Computed values

atomistic model 4 of SiO2 on the basal planes of 4H-SiC, C atom (bonded to 1 F at 1.39 Å and 3 C at 1.55 to 1.64 Å; bonded to the added F; 1.0 Å into the 4H-SiC from the interface at the Si face (0001) of 4H-SiC) at a regular C-C bond with added 2 F (charge 0; 0.4 Å into the 4H-SiC from the interface at the Si face (0001) of 4H-SiC) in a stack
functional: PBEsol ΔSCF on HSE06 geometries
remark: atoms' shifts narrowly missed their lab check; one small model of the interface; a bond of the stack has broken; the named bond stays whole, and another breaks
core-level C 1s binding-energy shift (relative to the mean line inside the 4H-SiC without the defect): 4.36 eV
initial-state part of the C 1s shift (relative to the mean line inside the 4H-SiC without the defect): 3.79 eV
final-state (screening) part of the C 1s shift (relative to the mean line inside the 4H-SiC without the defect): 0.57 eV

clean (-111) surface of HfO2 in the monoclinic phase, band of the Hf-Cl stretch of Cl bonded to Hf (one mode per cell) at the reacting site after the step MoCl5 → MoCl4* + Cl*, A_cell = 1.3 nm²
functional: DFT (PBEsol)
remark: such values missed their lab check in r2SCAN+rVV10; the product may have lower forms; less sure, as it couples to atoms that were held
harmonic wavenumber: 330 cm-1

pristine Pd(111), ordered monolayer of the phosphonic acid C6H7O3P (R-PO(OH)2 → RPO3H* + ½ H2, R = phenyl), molecules packed at 5.09 per nm², 2 to a cell
functional: rev-vdW-DF2
remark: this kind of calculation missed its lab check; r2SCAN+rVV10's magnetism here may be an artefact; such changes were mostly too negative; without spin, though the layer may be magnetic
change in work function on coating: -1.95 eV

anatase TiO2(001) hydroxylated to 4.7 terminal OH groups/nm², C atom (bonded to 2 H and 2 C) of intact adsorbed EtCOOH, θ = 0.78 nm⁻²
functional: HSE06 ΔSCF on r2SCAN+rVV10 geometries
remark: the real surface's full reconstruction is left out
core-level C 1s binding energy (from the vacuum level of the adsorbate-free surface, calibrated to one measured line): 291.02 eV

clean AlN(000-1) 2x2, Al adatom model, reaction Si2H6(g) → SiH3* + SiH3* (dissociative adsorption; SiH3 goes to the N rest atom and SiH3 to the Al adatom) at an adatom and the nearest rest atom (bare Al and bare N), lateral cell area of 1.00 nm²
functional: r2SCAN+rVV10
length of the new Si-N bond in the product: 1.74 Å
length of the new Si-Al bond in the product: 2.45 Å

HfO2-covered GaN(0001), N atom (bonded to 1 O at 1.48 Å and 3 Ga at 1.95 to 1.99 Å; 0.0 Å from the defect's centre; 0.9 Å into the GaN from the interface at the N face (000-1) of GaN) at an N dangling bond (backed by three Ga) (charge +1; 0.9 Å into the GaN from the interface at the N face (000-1) of GaN) in a stack
functional: hybrid DFT (HSE06)
remark: one small model of the interface; the defect has rebonded away from its first site
intrinsic-atomic-orbital (IAO) charge of N (ground state): -0.47 e

isolated TiO2(101) slab of 6 cation layers cleaved from bulk anatase (I41/amd), p(2×1), clean surfaces, 2 substitutional La at Ti sites with 1 O vacancy per 39 Å² cell, dopants in the surface cation layer
functional: one-shot HSE06 on r2SCAN+rVV10 orbitals and geometries
remark: not checked against measurements; the k-mesh can miss a band edge
ionisation energy (face near the dopants): 7.03 eV
ionisation energy (far face): 8.08 eV

amorphous GaZnO_x (Ga/Zn = 1/5), O atom (bonded to 1 Ga and 3 Zn at 1.89 to 2.09 Å), quenched sample no. 4, free of defects
functional: DFT (r2SCAN)
remark: such values missed their lab check; a learned potential made the glass
quadrupole coupling C_Q of ¹⁷O: -0.89 MHz
field-gradient asymmetry η: 0.69

cubic Y2O3 (Ia-3), Si on Y's site, on the Y site with 6 O neighbours at a mean 2.28 Å, net spin 1 μB at charge +2 and 0 μB at charge +1
functional: DD-r2SCAN
remark: such values missed their lab check
emission width at 0 K (electron capture at charge +2): 0.57 eV

an N vacancy near the interface of Si3N4 on the polar faces of GaN, 3.7 Å into the amorphous Si3N4 from interface 2, the N face, (000-1), of GaN against Si3N4, at a site bonded to 3 Si
functional: hybrid DFT (HSE06)
remark: one site in one model; shallow levels aren't counted; includes a wider rearrangement of the stack; the carrier is trapped on other atoms nearby
stable charge with the Fermi level at the VBM of GaN: 3 e
stable charge with the Fermi level at the CBM of GaN: -1 e

α-quartz SiO2(0001) with 9.7 geminal silanols per nm², ordered monolayer of the silanetriol C7H10O3Si (O-H* + R-Si(OH)3 → O-Si(OH)2R* + H2O, R = benzyl)
functional: BEEF-vdW on rev-vdW-DF2 geometries
remark: this kind of calculation missed its lab check; the silanes aren't cross-linked; at one density or more, includes a rearrangement of the surface
packing density with the lowest energy per molecule (out of 3.25 and 4.87): 3.25 molecules/nm²

zinc blende boron nitride, defect pair of the nitrogen vacancy and a silicon-on-boron substitution, charge -1, spin 1/2, about C1 symmetry, nucleus: B with 4 N at 1.55 to 1.57 Å, 2.48 Å from the atom with the most spin
functional: DD-PBE0 on HSE06 geometries
isotropic ¹¹B hyperfine coupling a: 13.2 MHz
axial ¹¹B hyperfine coupling b (A∥ = a + 2b): 1.90 MHz
quadrupole coupling eQVzz/h of ¹¹B: -0.13 MHz
net spin on the atom (in its Voronoi cell): 0.015 electrons